Calculated properties

Compound & Space group & System & Method & Remark & Conduction-band effective mass [mₑ] \\
\hline
Zn5S4Se & I-4m2 & -1.2% biaxial strain in the (001) plane & mBJ & - & 0.25 \\
pyrite-type HAlO$_{2}$ & - & uniaxial strain ε = +0.8% along [001] & DFT (LDA) & - & 0.38 \\
FeScCl$_{6}$ & - & 2D form, -1% in-plane biaxial strain & DFT-PBE & doubtful & 3.56 \\
AlYIn$_{2}$N$_{4}$ & Pm, No. 6 & - & DFT-PBEsol & - & 0.12 \\
GeSnS2Se2 & - & sheet & GLLB-SC & doubtful & 0.40 \\
Sc4InAlN6 & Cm & - & vdW-DF2 & - & 0.50 \\
Ta2Mo2O11 & R-3m & +2.25% uniaxial strain along [11-20], other dimensions held & DFT (LDA) & - & 0.67 \\
WMo3O8 & P-6m2 & +2% uniaxial strain along [1-100], other dimensions held & DFT (LDA) & doubtful: the gap is so narrow that the bands may be inverted & 0.64 \\
ordered Cs$_{0.5}$Na$_{0.5}$O$_{4}$I & R$\bar{3}$m, No. 166 & - & DFT-PBEsol & - & 0.60 \\
ScTlS2 & P63/mmc & +5.4% shear strain between [0001] and [1-100] & LAK & - & 1.43 \\
MgCd3ZnTe5 & Cm & +1% biaxial strain in the (001) plane & DFT-PBEsol & - & 0.08 \\
GaAlN2 & P3m1 & +2% biaxial strain in the (0001) plane, other dimensions held & DFT-PBE & - & 0.24 \\
Al$_{3}$Sc$_{2}$B$_{3}$N$_{8}$ & Pm, No. 6 & at 8 GPa & mBJ & - & 1.69 \\
Ga4Se3S & P3m1 & +3.6% shear strain between [11-20] and [0001] & DFT (LDA) & - & 0.14 \\
RuO4 & P-43n & - & r2SCAN+rVV10 & - & 2.17 \\
W3MoSe6Te2 & Pmm2 & +1% uniaxial strain along [001] & PBE+D3(BJ) & doubtful: the k-points may have missed a band edge, or a crossing of bands & 0.61 \\